DFT results

With transition-state theory on rev-vdW-DF2//r2SCAN+rVV10, we obtain for the reaction HfCp(NMe2)3 → Hf(C5H5)(NMe2)2* + NMe2* (HfCp(NMe2)3 = (cyclopentadienyl)tris(dimethylamido)hafnium) at a full inhibitor layer of pyridine (bound by pyridine → C5H4N* + ½ H2; 4.7 per nm²), less one molecule per cell, on bare W(110) (1.48 nm² cell, gas at 10 Pa) (remark: not checked against measurements; a structure isn't fully relaxed; from a constrained structure, not a true saddle; the inhibitors move aside, over an unknown barrier; with estimated vibrations) a log10 of the forward rate constant from the adsorbed state (s⁻¹) at 250 °C of -23.0.

Calculations on Hf-site Bi in hafnon (HfSiO4) with r2SCAN with HSE06 band edges + a polaron self-interaction correction (remark: spin-orbit coupling matters here, and is left out; may be too deep; a charge may not be stable; the host's gap may be too narrow; this method missed its lab check) yield a (0/1−) CTL above the VBM of 2.13 eV and a (0/1−) CTL below the CBM of 5.11 eV.

Calculations on non-crystalline W36Si24N40 (melt-quenched) with PBEsol (remark: a learned potential made the glass) yield a g(EF) of 0.32 states/(eV atom).

Calculations on gaseous In(OMe)⁺ (doublet, cation of: methoxoindium) with ωB97X-D3(BJ) yield a ZPE of 0.996 eV, a lowest harmonic vibrational wavenumber of 43 cm-1 and a harmonic wavenumber of the highest-frequency mode of 3140 cm-1.

With r2SCAN, we obtain for a vanadium interstitial in zinc blende SiGe (an ordered alloy, net spin 2 μB at charge +1 and 1 μB at charge 0, in a metastable form at charge +1) (remark: the spin is unsure; this method missed its lab check) a (1+/0) CTL above the VBM of 0.54 eV and a (1+/0) CTL below the CBM of 0.24 eV.

Calculations on a gas-phase WOCl4 + BCl3 → W(BCl2O)Cl5 addition intermediate (singlet, with both the old and the new bonds) with r2SCAN-D4//ωB97X-D3(BJ) (remark: not checked against measurements) yield a H − H(separated reactants) at 298 K of -1.4 kJ mol⁻¹.

With r2SCAN, we obtain for an O atom (neighbours Zn at 1.88 Å (which has 4 O), Zn at 1.94 Å (4 O), Zn at 2.00 Å (4 O); 1.52 Å from the defect) at an O vacancy holding one H (charge -1; as H on metal; the missing O was bonded to 1 Ga and 2 Zn; nearest metals Zn at 1.6 Å, Zn at 1.9 Å, Ga at 2.0 Å, Zn at 2.9 Å and Ga at 3.3 Å) in non-crystalline In–Ga–Zn oxide with [In]:[Ga]:[Zn] = 1:1:2 (remark: such values missed their lab check; a learned potential made the glass; it may ionize in a larger cell; metals trap two of the electrons, and in HSE06 such forms are almost never as stable as charge +1) an oxygen-17 quadrupolar coupling C_Q of 5.19 MHz and an asymmetry ηQ of the quadrupole coupling tensor of 0.41.

With rev-vdW-DF2, we obtain for SiH4 on Si-terminated tetragonal MoSi2(112) in the presence of preadsorbed oxygen (12.1 × 10¹⁴ atoms/cm²) (1.24 nm² cell) (remark: the surface itself rearranges; the layer has a lower arrangement that the search missed; may include a further rebuilding of the surface) a net charge of the adsorbed species by Bader analysis of 0.06 e, an adsorption-induced work function change of -0.63 eV and a top harmonic vibrational frequency of the adsorbed species of 2231 cm-1.

Calculations on an isolated Te⁰–Ta⁰ atom pair (lowest electronic state found, head-on collision, by centre-of-mass energy) with scalar-relativistic LDA (remark: not checked against measurements) yield a distance of closest approach at 300 eV of 0.991 Å, a distance of closest approach at 1000 eV of 0.742 Å and a distance of closest approach at 3000 eV of 0.548 Å.

With HSE06, we obtain for Si-site Mn in β-Si3N4 [P63/m] (charge -1, spin 2, about Cs symmetry, nucleus: Si with 4 N at 1.69 to 1.75 Å, 3.1 Å from the atom with the most spin, mean of 2 alike) a Voronoi spin population of the atom of 0.011 electrons, a PAW-sphere s spin population of the atom of 0.002 electrons, an integrated p spin density inside the atomic PAW sphere of 0.004 electrons and a d-orbital spin population in the atom's PAW sphere of 0.003 electrons.

Calculations on GaLi [Fd-3m] with PBEsol + Boltzmann transport with electron-phonon scattering (remark: the same calculation in r2SCAN missed its lab check) yield a resistivity due to electron-phonon scattering at 295 K of 36.4 μΩ-cm and an electron mean free path at 295 K, ρλ/ρph of 11.5 nm.

Calculations on one Au atom on suspended single-layer 1H-WS2 with a vacancy cluster of one W plus three nearest-neighbour S atoms, cut from the top face (at the transition state for passing through) with r2SCAN+rVV10 yield a z (mid-plane of the sheet = 0) of -1.29 Å, a Bader charge on the Au atom of -0.17 e, a Hirshfeld spin moment of Au of 0.04 μB, a net magnetic moment (spin) of 1 μB, a minimum Au–S distance of 2.46 Å and a minimum Au–W distance of 2.68 Å.

With r2SCAN+rVV10, we obtain for an unsupported ultrathin film of rutile-phase GeO2 (P42/mnm) consisting of 5 cation planes parallel to (100) (bare) (remark: not checked against measurements) a mean bond length in cation plane 1 from each surface, averaged over both sides of 1.861 Å, a mean bond length in cation plane 2 from each surface, averaged over both sides of 1.885 Å and a mean bond length in cation plane 3 from each surface, averaged over both sides of 1.889 Å.

Calculations on the gas-phase dissociative ionization e⁻ + Nb(SH)3 → Nb(SH)2 + SH⁺ + 2 e⁻ with r2SCAN-D4//ωB97X-D3(BJ) (remark: not checked against measurements; the neutral has a lower form) yield a thermodynamic threshold (T = 0 K) of 13.95 eV.

With optB88-vdW on rev-vdW-DF2 geometries, we obtain for an ordered monolayer of the aminosilane C14H16F17NSi (O-H* + R-SiMe2(NMe2) → O-SiMe2R* + HNMe2, R = 1H,1H,2H,2H-perfluorodecyl) on hydroxylated α-Al2O3(0001) slab with 15.3 bridging OH per nm² of surface (remark: not checked against measurements; a small difference, which magnifies errors) a ΔE_rxn per additional molecule for a coverage change from 2.04 to 2.56 nm⁻² (exothermic if negative) of -1.4 eV and a ΔE_rxn per additional molecule for a coverage change from 2.56 to 3.41 nm⁻² (exothermic if negative) of 5.9 eV.

Calculations on [Pd(H2O)4]²⁺ + C3H4N2 ⇌ [Pd(C3H4N2)(H2O)3]²⁺ + H2O in water (ligand, in any protonation state: imidazole) with PBE0-D3(BJ)/SMD//B3LYP-D4 with no outer waters (remark: the same calculation in ωB97M-V/SMD missed its lab check; the method's mean absolute error on like measurements is 8.8 log units) yield a decadic logarithm of the complexation constant at 25 °C of 14.2.

With r2SCAN + defect scattering theory, we obtain for oxygen displaced off-center from the nickel lattice site in Al3Ni5 [Cmmm] (the 4e Ni site, with the a axis shorter than b) (remark: not checked against measurements) a Tr(Δρ0)/(3c) (c → 0) of 31.2 μΩ cm per at.%, a Δρ0,a/c in the dilute limit of 21.6 μΩ cm per at.%, a specific residual resistivity along the b axis (dilute limit) of 48.1 μΩ cm per at.% and a dilute-limit defect resistivity per at.% for current along c of 23.9 μΩ cm per at.%.

Calculations on Mg on Si's site in 4H-SiC [P63mc] (on the quasi-cubic site of Si, net spin 1 μB at charge -1 and 0 μB at charge -2) with HISS (remark: such values missed their lab check) yield a lattice relaxation energy in charge state -1, starting from the relaxed structure of charge state -2 of 0.45 eV, a dimensionless Huang–Rhys coupling constant S for the defect relaxing in charge state -1 from its charge -2 geometry of 6.3, an effective vibrational quantum ħΩ at charge -1 along the generalized coordinate Q between charge states -1 and -2 of 65 meV, a lattice relaxation energy in charge state -2, starting from the relaxed structure of charge state -1 of 0.51 eV, a dimensionless Huang–Rhys coupling constant S for the defect relaxing in charge state -2 from its charge -1 geometry of 6.7 and an effective vibrational quantum ħΩ at charge -2 along the generalized coordinate Q between charge states -1 and -2 of 71 meV.

Calculations on D011 NiAl3 (r2SCAN structure, axes c < a < b) with r2SCAN + Boltzmann transport with a constant mean free path (remark: this method missed its lab check) yield an apparent carrier concentration from the magnitude of the mean Hall coefficient at 295 K of 1.57 ×10²² cm⁻³ and a Hall mobility per nm of mean free path at 295 K of 2.61 cm²/Vs.

With HSE06 ΔSCF, we obtain for an N atom (bonded to 3 Si at 1.76 to 1.78 Å; 5.5 Å into the amorphous Si3N4 from the interface) in a stack of Si3N4 on (1-100) GaN (remark: atoms' shifts narrowly missed their lab check; one small model of the interface; includes this model's interface dipole) an EB − ⟨EB⟩ for N 1s (average taken inside the GaN) of -0.43 eV.

With RPBE, we obtain for the Σ51 (772)[1-10] symmetric tilt grain boundary in bcc Ta (remark: the same calculation in r2SCAN missed its lab check; may depend on the cell's size) a grain boundary energy of 1.226 J/m2.

With PBEsol, we obtain for the band of the rock of SiH3 bonded to Si (4 modes per cell) at the reacting site after the step Si2H6(g) → SiH3* + SiH3* (at an adatom and the nearest rest atom (bare Si and bare Si)) on clean Si(111)-2×2 with adatoms (1.5 nm² cell) (remark: not checked against measurements; the product may have lower forms; rough, from few k-points) an infrared intensity per cell, sum of the two in-plane polarizations of 31 km/mol.

Calculations on an O dangling bond (backed by one Si) near the interface of SiO2 on Si0.75Ge0.25(001) strained to Si (5.4 Å into the amorphous SiO2 from interface 1, Fermi level at the VBM of Si0.75Ge0.25, against H2 molecules) with r2SCAN (remark: one site in one model; not checked against measurements) yield an E^f (q = -1), H-passivated site as reference of 2.38 eV.

Calculations on gaseous AlH(CH3)2 (10 Pa in 100 Pa of N2) with unimolecular rate theory on ωB97M(2)//PBE0-D3(BJ) (remark: the same calculation in ωB97M-V missed its lab check on main-group rates; faster routes may be missing) yield a common logarithm of the total one-step unimolecular decomposition rate constant, in s⁻¹, at 100 °C of -32.1, a common logarithm of the total one-step unimolecular decomposition rate constant, in s⁻¹, at 200 °C of -21.1, a common logarithm of the total one-step unimolecular decomposition rate constant, in s⁻¹, at 300 °C of -13.9, a common logarithm of the total one-step unimolecular decomposition rate constant, in s⁻¹, at 400 °C of -9.3 and a T_dec (total one-step unimolecular decomposition rate = 0.01 s⁻¹) of 650 °C.